Simulation summary

TM run on (100)-oriented V-phase Sc2AlSi2 surface, 9.8 Å film (remark: doubtful) finished: mean density of states in a window of roughly ±0.2 eV centred on E_F = 0.624 states/eV per atom
DFT (PBEsol) run on Zr2GaC in P63/mmc finished: mean density of states in a window of roughly ±0.2 eV centred on E_F = 0.356 states/eV per atom, Hill shear modulus = 94.98 GPa, aggregate Young's modulus Y (VRH) = 231.7 GPa, elastic modulus C11 = 283.9 GPa, elastic modulus C12 = 74.42 GPa, elastic modulus C13 = 73.33 GPa
HSE06 hybrid DFT run on (100)-oriented Co3PtPd2 surface in C2/m, no. 12, 10.9 Å film finished: mean density of states in a window of roughly ±0.2 eV centred on E_F = 0.387 states/eV per atom, electron spin polarization in an energy window around E_F = -31.99 %, maximum site-projected spin moment = 2.410 Bohr magnetons
DFT (PBEsol) run on Ca4PtAu, film, in (001) orientation,, about 11 Å thick (on the ordered crystal's own axes), with Sr for the outermost Ca finished: mean density of states in a window of roughly ±0.2 eV centred on E_F = 0.645 states/eV per atom
DFT-LDA run on BaSr in P-3m1 finished: mean density of states in a window of roughly ±0.2 eV centred on E_F = 1.631 states/eV per atom, mean Fermi velocity ⟨v_F⟩ = 1.858 10⁵ m/s
r2SCAN meta-GGA run on HfPd4Zn5 in P4/mmm, (101) surface, 9.1 Å film finished: mean density of states in a window of roughly ±0.2 eV centred on E_F = 0.485 states/eV per atom
r2SCAN meta-GGA run on PdAu2 in R-3m, (11-20) surface, 5.7 Å film finished: mean density of states in a window of roughly ±0.2 eV centred on E_F = 0.526 states/eV per atom
DFT (PBEsol) run on Hf2Zn3, film, in (001) orientation,, about 8 Å thick, with Hg for the outermost Zn finished: mean density of states in a window of roughly ±0.2 eV centred on E_F = 0.880 states/eV per atom
vdW-DF2 run on (111)-oriented Pd6BBi2 surface in Fm-3m, no. 225, 19.3 Å film finished: mean density of states in a window of roughly ±0.2 eV centred on E_F = 0.517 states/eV per atom
HSE06 hybrid DFT run on La4YSn3 in I4/mcm, (101) surface, 13.9 Å film finished: mean density of states in a window of roughly ±0.2 eV centred on E_F = 0.855 states/eV per atom
WC run on InBi, film, in (010) orientation,, about 8 Å thick (on the ordered crystal's own axes) (remark: doubtful) finished: mean density of states in a window of roughly ±0.2 eV centred on E_F = 0.570 states/eV per atom
DFT (PBEsol) run on Ag6Al in R-3, (0001) surface, 9.3 Å film finished: mean density of states in a window of roughly ±0.2 eV centred on E_F = 0.323 states/eV per atom
r2SCAN meta-GGA run on (110)-oriented Cr2FeAl surface in F-43m, no. 216, 4.0 Å film (remark: doubtful) finished: mean density of states in a window of roughly ±0.2 eV centred on E_F = 0.671 states/eV per atom, electron spin polarization in an energy window around E_F = 1.03 %, maximum site-projected spin moment = 3.578 Bohr magnetons
DFT (PBEsol) run on (100)-oriented Fe6Ga2Al surface in C2/m, no. 12, 3.9 Å film (remark: doubtful: the cells may differ in a second way, such as a distortion that only some of them made, so their differences needn't come from the stated change) finished: mean density of states in a window of roughly ±0.2 eV centred on E_F = 0.948 states/eV per atom, electron spin polarization in an energy window around E_F = -35.41 %
HSE06 hybrid DFT run on (001)-oriented V2W5 surface in C2/m, no. 12, 13.7 Å film finished: mean density of states in a window of roughly ±0.2 eV centred on E_F = 0.502 states/eV per atom
DFT (PBEsol) run on (010)-oriented ordered W0.5Mo0.5 surface in Amm2, no. 38, 6.7 Å film (remark: doubtful) finished: mean density of states in a window of roughly ±0.2 eV centred on E_F = 1.023 states/eV per atom
r2SCAN+SOC run on AuSb2S2 in P2_1/m, no. 11, atomically thin sheet, 2 layers (remark: doubtful: the k-mesh, or the interpolation on it, may be too coarse) finished: mean density of states in a window of roughly ±0.2 eV centred on E_F = 0.214 states/eV per atom
DFT (PBEsol) run on (111)-oriented Mg2Sc6O surface in Fm-3m, no. 225, 20.8 Å film finished: mean density of states in a window of roughly ±0.2 eV centred on E_F = 1.098 states/eV per atom
r2SCAN meta-GGA run on Ta2WMo in P4/mmm, (110) surface, 6.8 Å film finished: mean density of states in a window of roughly ±0.2 eV centred on E_F = 0.953 states/eV per atom
r2SCAN meta-GGA run on NbNi2Si2 in I4/mmm, no. 139 finished: mean density of states in a window of roughly ±0.2 eV centred on E_F = 0.536 states/eV per atom
rev-vdW-DF2 run on 1T-HfTe2 in P-3m1, no. 164 finished: mean density of states in a window of roughly ±0.2 eV centred on E_F = 0.286 states/eV per atom, mean Fermi velocity ⟨v_F⟩ = 4.593 10⁵ m/s
optB88-vdW run on PtAg3 in Pm-3m, (311) surface, 4.8 Å film (remark: doubtful) finished: mean density of states in a window of roughly ±0.2 eV centred on E_F = 0.331 states/eV per atom
optB88-vdW run on (100)-oriented MgTi2Pt2 surface in P4/mbm, no. 127, 11.3 Å film finished: mean density of states in a window of roughly ±0.2 eV centred on E_F = 1.160 states/eV per atom
r2SCAN meta-GGA run on Nb3WCN3 in P3m1, (11-20) surface, 5.9 Å film finished: mean density of states in a window of roughly ±0.2 eV centred on E_F = 0.591 states/eV per atom